{"compound": "TiNb2AlC3", "space_group": "R3m", "method": "LDA", "N(E) within ~0.2 eV of E_F [states/eV per atom]": 0.616}
{"compound": "Pt3Ni", "space_group": "P4/mmm", "system": "-0.8% uniaxial strain along [001]", "method": "AM05", "N(E) within ~0.2 eV of E_F [states/eV per atom]": 1.596, "Fermi-surface average of v_F [10⁵ m/s]": 3.149, "DOS spin polarization near E_F [%]": -18.59, "highest spin moment of any atom [μ_B]": 0.680}
{"compound": "V2WC2", "space_group": "Cmc21", "method": "MS-B86bl", "N(E) within ~0.2 eV of E_F [states/eV per atom]": 0.530}
{"compound": "Hf3Si5Ge", "space_group": "C2", "method": "PBEsol", "N(E) within ~0.2 eV of E_F [states/eV per atom]": 0.355, "G_H [GPa]": 108.0, "E_Hill [GPa]": 259.6, "VRH Poisson's ratio": 0.202, "v_L (polycrystal) [km/s]": 5.790, "polycrystalline shear wave velocity [km/s]": 3.539}
{"compound": "Ag5Pt2", "space_group": "I4/mmm", "method": "LDA", "N(E) within ~0.2 eV of E_F [states/eV per atom]": 0.642}
{"compound": "Nb3TeS5", "space_group": "P31m", "system": "on the lattice of Zr3TeS5", "method": "HSE06+D3(BJ)", "N(E) within ~0.2 eV of E_F [states/eV per atom]": 0.437}
{"compound": "CaRu2S5O", "space_group": "Cm", "system": "+1% uniaxial strain along [100]", "method": "PBEsol", "N(E) within ~0.2 eV of E_F [states/eV per atom]": 0.364, "elastic strain energy [meV/atom]": 0.426, "longitudinal stress in uniaxial tension (+) or compression (−) [GPa]": 0.927}
{"compound": "Fr3RbAg4", "space_group": "Pmmm", "method": "r2SCAN", "N(E) within ~0.2 eV of E_F [states/eV per atom]": 0.050, "G_H [GPa]": 5.73, "E_Hill [GPa]": 14.26, "VRH Poisson's ratio": 0.244, "v_L (polycrystal) [km/s]": 1.735, "polycrystalline shear wave velocity [km/s]": 1.010}
{"compound": "WPd6Ga", "space_group": "P4/mmm", "system": "-2% biaxial strain in the (100) plane", "method": "LDA", "N(E) within ~0.2 eV of E_F [states/eV per atom]": 0.704}
{"compound": "Mg2AuCu3", "space_group": "R-3m", "method": "LDA (VWN)", "N(E) within ~0.2 eV of E_F [states/eV per atom]": 0.430}
{"compound": "Au5Zn4Ge", "space_group": "P4/mmm", "system": "at 8 GPa", "method": "PBEsol", "N(E) within ~0.2 eV of E_F [states/eV per atom]": 0.223}
{"compound": "bcc Nb", "system": "-2% uniaxial strain along [001]", "method": "r2SCAN", "N(E) within ~0.2 eV of E_F [states/eV per atom]": 1.478, "Fermi-surface average of v_F [10⁵ m/s]": 5.705, "elastic strain energy [meV/atom]": 3.009, "longitudinal stress in uniaxial tension (+) or compression (−) [GPa]": -3.014}